DFT results

Sc3Os3Ge2Si (P-62m) by r²SCAN → density of electronic states g(E) within roughly 0.2 eV on either side of the Fermi level 0.186 states/eV per atom
SrCaAg2 (Fm-3m) by HSE06 → density of electronic states g(E) within roughly 0.2 eV on either side of the Fermi level 0.729 states/eV per atom, avg. Fermi velocity v_F 6.264 10⁵ m/s, Voigt–Reuss–Hill shear modulus 13.63 GPa, Hill Young's modulus E_H 35.47 GPa, C11 48.17 GPa, C12 20.52 GPa
Hf2S (P63/mmc), +1.5% biaxial strain in the (0001) plane, other dimensions held by MS-B86bl → density of electronic states g(E) within roughly 0.2 eV on either side of the Fermi level 0.427 states/eV per atom, strain energy E_s 7.310 meV/atom, average of the two in-plane principal stresses (tension taken as positive) 4.177 GPa
IrPd (P4/mmm) by r²SCAN+SOC → density of electronic states g(E) within roughly 0.2 eV on either side of the Fermi level 1.036 states/eV per atom
Co2GaAl (Fm-3m) by SCAN → density of electronic states g(E) within roughly 0.2 eV on either side of the Fermi level 0.475 states/eV per atom, avg. Fermi velocity v_F 2.809 10⁵ m/s
VNb5 (Cmmm), at p = 7.5 GPa by vdW-DF-cx → density of electronic states g(E) within roughly 0.2 eV on either side of the Fermi level 1.535 states/eV per atom
HfZrS3Te (P3m1), +0.75% (0001) biaxial strain by optB88-vdW → density of electronic states g(E) within roughly 0.2 eV on either side of the Fermi level 0.209 states/eV per atom, strain energy E_s 1.069 meV/atom, average of the two in-plane principal stresses (tension taken as positive) 0.984 GPa
LaRhGa3 (I4mm), on the lattice of LaRhSi3 by r²SCAN+rVV10+SOC → density of electronic states g(E) within roughly 0.2 eV on either side of the Fermi level 0.518 states/eV per atom
YTiHfIr2 (I-4m2) by LDA → density of electronic states g(E) within roughly 0.2 eV on either side of the Fermi level 0.907 states/eV per atom
VS2 (R-3m) by r²SCAN+rVV10 (remark: not the ground state; doubtful) → density of electronic states g(E) within roughly 0.2 eV on either side of the Fermi level 0.734 states/eV per atom, avg. Fermi velocity v_F 3.013 10⁵ m/s
Y3Rh2Ag (P4/mmm), -1.5% biaxial strain in the (001) plane by PBEsol (remark: doubtful) → density of electronic states g(E) within roughly 0.2 eV on either side of the Fermi level 0.740 states/eV per atom, strain energy E_s 4.385 meV/atom
CaPdRhP2 (I-4m2), cell parameters taken from CaPdNiP2 by PBEsol → density of electronic states g(E) within roughly 0.2 eV on either side of the Fermi level 0.477 states/eV per atom, direction-averaged Drude plasma frequency 3.966 eV, bare in-plane plasma frequency ω_p,ab 3.017 eV, Drude plasma energy ħω_p along the c axis 5.383 eV, directionally averaged resistivity–mean free path product 17.42 10⁻¹⁶ Ω m², in-plane ρ_0 × λ (⊥ c) 26.73 10⁻¹⁶ Ω m²